DFT results

Within HSE06 + one-dimensional multiphonon theory, a Na–Pt defect pair (Na_i–Pt_Si) in Si-I (net spin 1 μB at charge +2 and 0 μB at charge +1) (remark: the spin is unsure; the pair isn't bound at some charges; one charge would lose its carrier to a band; the carrier changes its orbital on the way; such values missed their lab check badly, and real capture can be far faster) is found to have a direct multiphonon capture cross-section at 300 K (hole capture at charge +1) of 6e-17 cm², a direct multiphonon capture cross-section at 150 K (hole capture at charge +1) of 8.6e-18 cm², a direct multiphonon capture cross-section at 450 K (hole capture at charge +1) of 1.2e-16 cm², a direct multiphonon capture coefficient at 300 K (hole capture at charge +1) of 9.4e-10 cm³/s and an activation energy of the capture cross-section near 300 K (hole capture at charge +1) of 0.05 eV.
Within DD-r²SCAN + one-dimensional multiphonon theory with HSE06 coupling, a substitutional vanadium impurity at the Ga site in InGaZnO4 in No. 10 (with its cations ordered, net spin 1 μB at charge +1 and 2 μB at charge 0) (remark: the carrier changes its orbital on the way; from an extrapolated curve; depends on where the coupling is taken; such values missed their lab check badly, and real capture can be far faster) is found to have a direct multiphonon capture cross-section at 300 K (hole capture at charge 0) of 1.9e-21 cm².
Within r²SCAN + one-dimensional multiphonon theory with HSE06 coupling, a vacancy on the O sublattice (V_O) in beta-Ga2O3 in No. 12 (on the O site with 3 Ga neighbours at a mean 1.87 Å, net spin 1 μB at charge +1 and 0 μB at charge 0, in a metastable form at charge +1) (remark: one charge is never the lowest (negative U); such values missed their lab check badly, and real capture can be far faster) is found to have a direct multiphonon capture cross-section at 300 K (electron capture at charge +1) of 1.5e-13 cm².
Cu on Hf's site in monoclinic HfO2 in P21/c (net spin 2 μB at charge -1 and 1 μB at charge -2, in a metastable form at charge -2) was studied in DD-r²SCAN + one-dimensional multiphonon theory with HSE06 coupling (remark: the spin is unsure; the host also self-traps holes; from an extrapolated curve; other routes probably dominate; depends on where the coupling is taken; such values missed their lab check badly, and real capture can be far faster), where its direct multiphonon capture cross-section at 300 K (hole capture at charge -2) equals 2e-17 cm².
Within HISS + one-dimensional multiphonon theory with HSE06 coupling, interstitial C (C_i) in 4H-SiC in No. 186 (net spin 1 μB at charge +1 and 2 μB at charge 0) (remark: the spin is unsure; from an extrapolated curve; other routes probably dominate; such values missed their lab check badly, and real capture can be far faster) is found to have a direct multiphonon capture cross-section at 300 K (electron capture at charge +1) of 6.7e-20 cm².
A vacancy on the Ga sublattice (V_Ga) in zinc-blende GaAs (net spin 3 μB at charge 0 and 2 μB at charge -1) was studied in r²SCAN + one-dimensional multiphonon theory with HSE06 coupling (remark: the spin is unsure; the carrier changes its orbital on the way; from an extrapolated curve; near or past the s-wave limit, so it only shows fast capture; such values missed their lab check badly, and real capture can be far faster), where its direct multiphonon capture cross-section at 300 K (hole capture at charge -1) equals 4.8e-14 cm².
Within HISS + one-dimensional multiphonon theory with HSE06 coupling, a substitutional S impurity at the O site (S_O) in α-Al2O3 (net spin 0 μB at charge +2 and 1 μB at charge +1) (remark: one charge is never the lowest (negative U); a lower electronic state was found; one vibration describes it poorly; other routes probably dominate; such values missed their lab check badly, and real capture can be far faster) is found to have a direct multiphonon capture cross-section at 300 K (electron capture at charge +2) of 6.1e-24 cm².
F on N's site next to a vacancy of Ga in wurtzite GaN in P63mc (net spin 2 μB at charge +1 and 1 μB at charge 0) was studied in HSE06 + one-dimensional multiphonon theory (remark: the spin is unsure; the carrier changes its orbital on the way; such values missed their lab check badly, and real capture can be far faster), where its direct multiphonon capture cross-section at 300 K (hole capture at charge 0) equals 1.1e-17 cm², its direct multiphonon capture cross-section at 150 K (hole capture at charge 0) equals 8e-18 cm², its direct multiphonon capture cross-section at 450 K (hole capture at charge 0) equals 1.8e-17 cm², its direct multiphonon capture coefficient at 300 K (hole capture at charge 0) equals 1.1e-10 cm³/s and its activation energy of the capture cross-section near 300 K (hole capture at charge 0) equals 0.02 eV.
Within DD-r²SCAN + one-dimensional multiphonon theory with HSE06 coupling, a substitutional O impurity at the N site (O_N) in beta-Si3N4 (on the N site with 3 Si neighbours at a mean 1.73 Å, net spin 0 μB at charge +1 and 1 μB at charge 0) (remark: one charge is never the lowest (negative U); one vibration describes it poorly; from an extrapolated curve; other routes probably dominate; such values missed their lab check badly, and real capture can be far faster) is found to have a direct multiphonon capture cross-section at 300 K (electron capture at charge +1) of 5.6e-15 cm².
A vacancy on the Si sublattice (V_Si) in α-quartz SiO2 in No. 154 (net spin 0 μB at charge 0 and 1 μB at charge -1, in a metastable form at charge 0) was studied in HSE06 + one-dimensional multiphonon theory (remark: may be a broken-symmetry spin state; one charge is never the lowest (negative U); one vibration describes it poorly; from an extrapolated curve; other routes probably dominate; such values missed their lab check badly, and real capture can be far faster), where its direct multiphonon capture cross-section at 300 K (hole capture at charge -1) equals 4.1e-18 cm², its direct multiphonon capture cross-section at 150 K (hole capture at charge -1) equals 2.4e-18 cm², its direct multiphonon capture cross-section at 450 K (hole capture at charge -1) equals 9e-18 cm², its direct multiphonon capture coefficient at 300 K (hole capture at charge -1) equals 2.3e-11 cm³/s and its activation energy of the capture cross-section near 300 K (hole capture at charge -1) equals 0.04 eV.